Calculated properties

1. gaseous Mn(O2CH), name: (formato)manganese: binary-encounter-Bethe (BEB) theory on G0W0 levels//ωB97X-D3(BJ) (remark: not checked against measurements) Maxwellian-averaged ionization rate coefficient at an electron temperature of 2 eV 4.6e-16 m³/s, Maxwellian-averaged ionization rate coefficient at an electron temperature of 3 eV 2.6e-15 m³/s, Maxwellian-averaged ionization rate coefficient at an electron temperature of 5 eV 1.4e-14 m³/s, Maxwellian-averaged ionization rate coefficient at an electron temperature of 10 eV 6.2e-14 m³/s
2. gaseous YCl2Br, name: bromodichloroyttrium: binary-encounter-Bethe (BEB) theory on G0W0 levels//ωB97X-D3(BJ) (remark: not checked against measurements) Maxwellian-averaged ionization rate coefficient at an electron temperature of 2 eV 3.9e-16 m³/s, Maxwellian-averaged ionization rate coefficient at an electron temperature of 3 eV 3.6e-15 m³/s, Maxwellian-averaged ionization rate coefficient at an electron temperature of 5 eV 2.4e-14 m³/s, Maxwellian-averaged ionization rate coefficient at an electron temperature of 10 eV 1.2e-13 m³/s
3. gaseous Ti(OH)4, name: tetrahydroxotitanium: binary-encounter-Bethe (BEB) theory on G0W0 levels//ωB97X-D3(BJ) (remark: not checked against measurements) Maxwellian-averaged ionization rate coefficient at an electron temperature of 2 eV 1.6e-16 m³/s, Maxwellian-averaged ionization rate coefficient at an electron temperature of 3 eV 1.6e-15 m³/s, Maxwellian-averaged ionization rate coefficient at an electron temperature of 5 eV 1.2e-14 m³/s, Maxwellian-averaged ionization rate coefficient at an electron temperature of 10 eV 7.1e-14 m³/s
4. gaseous Ru(CO)4(PMe3), name: tetracarbonyl(trimethylphosphine)ruthenium: binary-encounter-Bethe (BEB) theory on G0W0 levels//ωB97X-D3(BJ) (remark: not checked against measurements) Maxwellian-averaged ionization rate coefficient at an electron temperature of 2 eV 1.2e-15 m³/s, Maxwellian-averaged ionization rate coefficient at an electron temperature of 3 eV 7.6e-15 m³/s, Maxwellian-averaged ionization rate coefficient at an electron temperature of 5 eV 4.3e-14 m³/s, Maxwellian-averaged ionization rate coefficient at an electron temperature of 10 eV 2.1e-13 m³/s
5. gaseous P(SH)3, name: tris(sulfanyl)phosphine: binary-encounter-Bethe (BEB) theory on G0W0 levels//ωB97X-D3(BJ) (remark: not checked against measurements) Maxwellian-averaged ionization rate coefficient at an electron temperature of 2 eV 7.4e-16 m³/s, Maxwellian-averaged ionization rate coefficient at an electron temperature of 3 eV 5.3e-15 m³/s, Maxwellian-averaged ionization rate coefficient at an electron temperature of 5 eV 3e-14 m³/s, Maxwellian-averaged ionization rate coefficient at an electron temperature of 10 eV 1.4e-13 m³/s
6. gaseous Si(OH)(OEt)2, name: diethoxo(hydroxo)silicon: binary-encounter-Bethe (BEB) theory on G0W0 levels//ωB97X-D3(BJ) (remark: not checked against measurements) Maxwellian-averaged ionization rate coefficient at an electron temperature of 2 eV 4.4e-16 m³/s, Maxwellian-averaged ionization rate coefficient at an electron temperature of 3 eV 3.5e-15 m³/s, Maxwellian-averaged ionization rate coefficient at an electron temperature of 5 eV 2.3e-14 m³/s, Maxwellian-averaged ionization rate coefficient at an electron temperature of 10 eV 1.3e-13 m³/s
7. gaseous SiHF2, name: difluorosilyl radical: binary-encounter-Bethe (BEB) theory on G0W0 levels//ωB97X-D3(BJ) (remark: not checked against measurements) Maxwellian-averaged ionization rate coefficient at an electron temperature of 2 eV 7.9e-17 m³/s, Maxwellian-averaged ionization rate coefficient at an electron temperature of 3 eV 6.6e-16 m³/s, Maxwellian-averaged ionization rate coefficient at an electron temperature of 5 eV 4.8e-15 m³/s, Maxwellian-averaged ionization rate coefficient at an electron temperature of 10 eV 2.9e-14 m³/s
8. gaseous HfOCl, name: chlorooxohafnium: binary-encounter-Bethe (BEB) theory on G0W0 levels//ωB97X-D3(BJ) (remark: not checked against measurements) Maxwellian-averaged ionization rate coefficient at an electron temperature of 2 eV 5.1e-16 m³/s, Maxwellian-averaged ionization rate coefficient at an electron temperature of 3 eV 3.3e-15 m³/s, Maxwellian-averaged ionization rate coefficient at an electron temperature of 5 eV 1.8e-14 m³/s, Maxwellian-averaged ionization rate coefficient at an electron temperature of 10 eV 8.1e-14 m³/s
9. gaseous GaMe(PH3), name: methyl(phosphine)gallium: binary-encounter-Bethe (BEB) theory on G0W0 levels//ωB97X-D3(BJ) (remark: not checked against measurements) Maxwellian-averaged ionization rate coefficient at an electron temperature of 2 eV 9.5e-16 m³/s, Maxwellian-averaged ionization rate coefficient at an electron temperature of 3 eV 5.2e-15 m³/s, Maxwellian-averaged ionization rate coefficient at an electron temperature of 5 eV 2.5e-14 m³/s, Maxwellian-averaged ionization rate coefficient at an electron temperature of 10 eV 1.1e-13 m³/s
10. gaseous Si(OMe)2(OtBu), name: (tert-butoxo)dimethoxosilicon: binary-encounter-Bethe (BEB) theory on G0W0 levels//ωB97X-D3(BJ) (remark: not checked against measurements) Maxwellian-averaged ionization rate coefficient at an electron temperature of 2 eV 5.8e-16 m³/s, Maxwellian-averaged ionization rate coefficient at an electron temperature of 3 eV 4.5e-15 m³/s, Maxwellian-averaged ionization rate coefficient at an electron temperature of 5 eV 3.1e-14 m³/s, Maxwellian-averaged ionization rate coefficient at an electron temperature of 10 eV 1.7e-13 m³/s
11. gaseous Ru(OH)3, name: trihydroxoruthenium: binary-encounter-Bethe (BEB) theory on Hartree-Fock orbitals with an ωB97M-V threshold (remark: not checked against measurements) Maxwellian-averaged ionization rate coefficient at an electron temperature of 2 eV 2e-16 m³/s, Maxwellian-averaged ionization rate coefficient at an electron temperature of 3 eV 1.6e-15 m³/s, Maxwellian-averaged ionization rate coefficient at an electron temperature of 5 eV 1.1e-14 m³/s
12. gaseous SnCl4(py), name: tetrachloro(pyridine)tin: binary-encounter-Bethe (BEB) theory on Hartree-Fock orbitals with an ωB97M-V threshold (remark: not checked against measurements) Maxwellian-averaged ionization rate coefficient at an electron temperature of 2 eV 4.9e-16 m³/s, Maxwellian-averaged ionization rate coefficient at an electron temperature of 3 eV 4.6e-15 m³/s
13. gaseous Si(OMe)3(OCH2CF3), name: trimethoxy(2,2,2-trifluoroethoxy)silane: binary-encounter-Bethe (BEB) theory on G0W0 levels//ωB97X-D3(BJ) (remark: not checked against measurements) Maxwellian-averaged ionization rate coefficient at an electron temperature of 2 eV 2.4e-16 m³/s, Maxwellian-averaged ionization rate coefficient at an electron temperature of 3 eV 2.6e-15 m³/s, Maxwellian-averaged ionization rate coefficient at an electron temperature of 5 eV 2.1e-14 m³/s, Maxwellian-averaged ionization rate coefficient at an electron temperature of 10 eV 1.4e-13 m³/s
14. gaseous CoCl(OH), name: chloro(hydroxo)cobalt: binary-encounter-Bethe (BEB) theory on Hartree-Fock orbitals with an ωB97M-V threshold (remark: not checked against measurements) Maxwellian-averaged ionization rate coefficient at an electron temperature of 2 eV 1.1e-16 m³/s, Maxwellian-averaged ionization rate coefficient at an electron temperature of 3 eV 1.1e-15 m³/s, Maxwellian-averaged ionization rate coefficient at an electron temperature of 5 eV 8.5e-15 m³/s, Maxwellian-averaged ionization rate coefficient at an electron temperature of 10 eV 4.8e-14 m³/s
15. gaseous La(NH2)(OEt)2, name: amidodiethoxolanthanum: binary-encounter-Bethe (BEB) theory on G0W0 levels//ωB97X-D3(BJ) (remark: not checked against measurements) Maxwellian-averaged ionization rate coefficient at an electron temperature of 2 eV 9.2e-16 m³/s, Maxwellian-averaged ionization rate coefficient at an electron temperature of 3 eV 6.4e-15 m³/s, Maxwellian-averaged ionization rate coefficient at an electron temperature of 5 eV 3.7e-14 m³/s, Maxwellian-averaged ionization rate coefficient at an electron temperature of 10 eV 1.8e-13 m³/s
16. gaseous TeOBr2, name: dibromooxotellurium: binary-encounter-Bethe (BEB) theory on G0W0 levels//ωB97X-D3(BJ) (remark: not checked against measurements) Maxwellian-averaged ionization rate coefficient at an electron temperature of 2 eV 3.9e-16 m³/s, Maxwellian-averaged ionization rate coefficient at an electron temperature of 3 eV 3.4e-15 m³/s, Maxwellian-averaged ionization rate coefficient at an electron temperature of 5 eV 2.2e-14 m³/s, Maxwellian-averaged ionization rate coefficient at an electron temperature of 10 eV 1.1e-13 m³/s
17. gaseous HfCl3(OtBu), name: (tert-butoxo)trichlorohafnium: binary-encounter-Bethe (BEB) theory on Hartree-Fock orbitals with an ωB97M-V threshold (remark: not checked against measurements) Maxwellian-averaged ionization rate coefficient at an electron temperature of 2 eV 2.9e-16 m³/s
18. gaseous SnCl3I, name: trichloroiodotin: binary-encounter-Bethe (BEB) theory on G0W0 levels//ωB97X-D3(BJ) (remark: not checked against measurements) Maxwellian-averaged ionization rate coefficient at an electron temperature of 2 eV 4.2e-16 m³/s, Maxwellian-averaged ionization rate coefficient at an electron temperature of 3 eV 3.9e-15 m³/s, Maxwellian-averaged ionization rate coefficient at an electron temperature of 5 eV 2.7e-14 m³/s, Maxwellian-averaged ionization rate coefficient at an electron temperature of 10 eV 1.4e-13 m³/s
19. gaseous Pt(CO)2(py), name: dicarbonyl(pyridine)platinum: binary-encounter-Bethe (BEB) theory on Hartree-Fock orbitals with an ωB97M-V threshold (remark: not checked against measurements) Maxwellian-averaged ionization rate coefficient at an electron temperature of 2 eV 1e-15 m³/s, Maxwellian-averaged ionization rate coefficient at an electron temperature of 3 eV 6.4e-15 m³/s, Maxwellian-averaged ionization rate coefficient at an electron temperature of 5 eV 3.4e-14 m³/s, Maxwellian-averaged ionization rate coefficient at an electron temperature of 10 eV 1.6e-13 m³/s
20. gaseous ZnCl2(OH2), name: aquadichlorozinc: binary-encounter-Bethe (BEB) theory on G0W0 levels//ωB97X-D3(BJ) (remark: not checked against measurements) Maxwellian-averaged ionization rate coefficient at an electron temperature of 2 eV 2.4e-16 m³/s, Maxwellian-averaged ionization rate coefficient at an electron temperature of 3 eV 2.3e-15 m³/s, Maxwellian-averaged ionization rate coefficient at an electron temperature of 5 eV 1.6e-14 m³/s, Maxwellian-averaged ionization rate coefficient at an electron temperature of 10 eV 8.2e-14 m³/s
21. gaseous TaH, name: tantalum monohydride: binary-encounter-Bethe (BEB) theory on G0W0 levels//ωB97X-D3(BJ) (remark: not checked against measurements; a ground state's spin is unsure) Maxwellian-averaged ionization rate coefficient at an electron temperature of 2 eV 1.6e-15 m³/s, Maxwellian-averaged ionization rate coefficient at an electron temperature of 3 eV 7.4e-15 m³/s, Maxwellian-averaged ionization rate coefficient at an electron temperature of 5 eV 2.9e-14 m³/s, Maxwellian-averaged ionization rate coefficient at an electron temperature of 10 eV 9.4e-14 m³/s
22. gaseous SnCl3(OiPr), name: trichloro(isopropoxo)tin: binary-encounter-Bethe (BEB) theory on G0W0 levels//ωB97X-D3(BJ) (remark: not checked against measurements) Maxwellian-averaged ionization rate coefficient at an electron temperature of 2 eV 3.3e-16 m³/s, Maxwellian-averaged ionization rate coefficient at an electron temperature of 3 eV 3.5e-15 m³/s, Maxwellian-averaged ionization rate coefficient at an electron temperature of 5 eV 2.7e-14 m³/s, Maxwellian-averaged ionization rate coefficient at an electron temperature of 10 eV 1.5e-13 m³/s
23. gaseous H3PO4, name: phosphoric acid: binary-encounter-Bethe (BEB) theory on G0W0 levels//ωB97X-D3(BJ) (remark: not checked against measurements) Maxwellian-averaged ionization rate coefficient at an electron temperature of 2 eV 8.2e-17 m³/s, Maxwellian-averaged ionization rate coefficient at an electron temperature of 3 eV 9.4e-16 m³/s, Maxwellian-averaged ionization rate coefficient at an electron temperature of 5 eV 8e-15 m³/s, Maxwellian-averaged ionization rate coefficient at an electron temperature of 10 eV 5.2e-14 m³/s
24. gaseous BMe2(CH2SiMe3), name: dimethyl(trimethylsilylmethyl)borane: binary-encounter-Bethe (BEB) theory on G0W0 levels//ωB97X-D3(BJ) (remark: not checked against measurements) Maxwellian-averaged ionization rate coefficient at an electron temperature of 2 eV 4.7e-16 m³/s, Maxwellian-averaged ionization rate coefficient at an electron temperature of 3 eV 4.4e-15 m³/s, Maxwellian-averaged ionization rate coefficient at an electron temperature of 5 eV 3.2e-14 m³/s, Maxwellian-averaged ionization rate coefficient at an electron temperature of 10 eV 1.7e-13 m³/s
25. gaseous CrOBr, name: bromooxochromium: binary-encounter-Bethe (BEB) theory on G0W0 levels//ωB97X-D3(BJ) (remark: not checked against measurements) Maxwellian-averaged ionization rate coefficient at an electron temperature of 2 eV 2.5e-16 m³/s, Maxwellian-averaged ionization rate coefficient at an electron temperature of 3 eV 2.1e-15 m³/s, Maxwellian-averaged ionization rate coefficient at an electron temperature of 5 eV 1.3e-14 m³/s, Maxwellian-averaged ionization rate coefficient at an electron temperature of 10 eV 6.7e-14 m³/s
26. gaseous WCl5(SMe), name: pentachloro(methanethiolato)tungsten: binary-encounter-Bethe (BEB) theory on G0W0 levels//ωB97X-D3(BJ) (remark: not checked against measurements) Maxwellian-averaged ionization rate coefficient at an electron temperature of 2 eV 7.2e-16 m³/s, Maxwellian-averaged ionization rate coefficient at an electron temperature of 3 eV 6.3e-15 m³/s, Maxwellian-averaged ionization rate coefficient at an electron temperature of 5 eV 4.2e-14 m³/s, Maxwellian-averaged ionization rate coefficient at an electron temperature of 10 eV 2.2e-13 m³/s
27. gaseous PbCl2, name: lead dichloride: binary-encounter-Bethe (BEB) theory on G0W0 levels//ωB97X-D3(BJ) (remark: not checked against measurements; too low, as an outer core shell is left out) Maxwellian-averaged ionization rate coefficient at an electron temperature of 2 eV 3.6e-16 m³/s, Maxwellian-averaged ionization rate coefficient at an electron temperature of 3 eV 3.1e-15 m³/s, Maxwellian-averaged ionization rate coefficient at an electron temperature of 5 eV 2e-14 m³/s, Maxwellian-averaged ionization rate coefficient at an electron temperature of 10 eV 9.4e-14 m³/s
28. gaseous guan, name: the neutral radical of the N,N'-diisopropyl-2-dimethylamidoguanidinato ligand: binary-encounter-Bethe (BEB) theory on G0W0 levels//ωB97X-D3(BJ) (remark: not checked against measurements) Maxwellian-averaged ionization rate coefficient at an electron temperature of 2 eV 7.8e-16 m³/s, Maxwellian-averaged ionization rate coefficient at an electron temperature of 3 eV 6.2e-15 m³/s, Maxwellian-averaged ionization rate coefficient at an electron temperature of 5 eV 4.1e-14 m³/s, Maxwellian-averaged ionization rate coefficient at an electron temperature of 10 eV 2.2e-13 m³/s
29. gaseous Ni(iPr-amd), name: (N,N'-diisopropylacetamidinato)nickel: binary-encounter-Bethe (BEB) theory on G0W0 levels//ωB97X-D3(BJ) (remark: not checked against measurements) Maxwellian-averaged ionization rate coefficient at an electron temperature of 2 eV 1.5e-15 m³/s, Maxwellian-averaged ionization rate coefficient at an electron temperature of 3 eV 8.9e-15 m³/s, Maxwellian-averaged ionization rate coefficient at an electron temperature of 5 eV 4.9e-14 m³/s, Maxwellian-averaged ionization rate coefficient at an electron temperature of 10 eV 2.3e-13 m³/s
30. gaseous RuH2(PF3)4, name: dihydridotetrakis(trifluorophosphine)ruthenium: binary-encounter-Bethe (BEB) theory on G0W0 levels//ωB97X-D3(BJ) (remark: not checked against measurements) Maxwellian-averaged ionization rate coefficient at an electron temperature of 2 eV 3e-16 m³/s, Maxwellian-averaged ionization rate coefficient at an electron temperature of 3 eV 2.9e-15 m³/s, Maxwellian-averaged ionization rate coefficient at an electron temperature of 5 eV 2.3e-14 m³/s, Maxwellian-averaged ionization rate coefficient at an electron temperature of 10 eV 1.4e-13 m³/s
31. gaseous PtCl2(cod), name: dichloro(1,5-cyclooctadiene)platinum: binary-encounter-Bethe (BEB) theory on Hartree-Fock orbitals with an ωB97M-V threshold (remark: not checked against measurements) Maxwellian-averaged ionization rate coefficient at an electron temperature of 2 eV 8.4e-16 m³/s, Maxwellian-averaged ionization rate coefficient at an electron temperature of 3 eV 6.4e-15 m³/s, Maxwellian-averaged ionization rate coefficient at an electron temperature of 5 eV 4e-14 m³/s, Maxwellian-averaged ionization rate coefficient at an electron temperature of 10 eV 2e-13 m³/s
32. gaseous CF3C≡CH, name: 3,3,3-trifluoropropyne: binary-encounter-Bethe (BEB) theory on G0W0 levels//ωB97X-D3(BJ) (remark: not checked against measurements) Maxwellian-averaged ionization rate coefficient at an electron temperature of 2 eV 6.1e-17 m³/s, Maxwellian-averaged ionization rate coefficient at an electron temperature of 3 eV 7.1e-16 m³/s, Maxwellian-averaged ionization rate coefficient at an electron temperature of 5 eV 6.2e-15 m³/s, Maxwellian-averaged ionization rate coefficient at an electron temperature of 10 eV 4.2e-14 m³/s